{"formula": "cubic Sr2UPbO6", "sg": "Fm-3m", "xc": "HSE", "remark": "doubtful", "hole eff. mass (directional harmonic avg.) [m_0]": 2.238}